Computed values

A neutral vacancy on the Se sublattice (V_Se) (3-fold site) in Co4AgSe8 in I-4m2 (26-atom cell) was studied in HSE06, where its density of states within about 0.4 eV of the Fermi level equals 0.312 states/eV per atom.

The (100) surface plane of Pb4SnSe5 in Immm (8.6 Å film) was studied in HSE06, where its theoretical smallest direct gap equals 1.618 eV.

Mo3MnGa2C2 in P3m1 was studied in PBEsol, where its density of states within about 0.4 eV of the Fermi level equals 0.546 states/eV per atom, its spin polarisation near the Fermi level equals -15.76 % and its largest spin moment on one atom equals 1.568 μB.

Te substituting for S in Pd3S in Cmcm (25% Te) was studied in r2SCAN, where its density of states within about 0.4 eV of the Fermi level equals 0.507 states/eV per atom.

SnZn3S4 in P-43m was studied in HISS+SOC, where its theoretical band gap equals 1.4 eV.

Within HSE06, the (10-10) surface of Fe7Co2 in P-3m1 (10.3 Å film) is found to have a density of states within about 0.2 eV of the Fermi level of 0.286 states/eV per atom, a spin polarisation near the Fermi level of -18.06 % and a largest spin moment on one atom of 3.249 μB.

Cs2InBr4Cl in I4mm was studied in PBE0, where its volume equals 42 Å³/atom.

Within MACE-MPA-0 (machine-learned potential), the (100) surface plane of Zr4NiGa in I422 (10.0 Å film) is found to have a surface energy of 1.8 J/m2.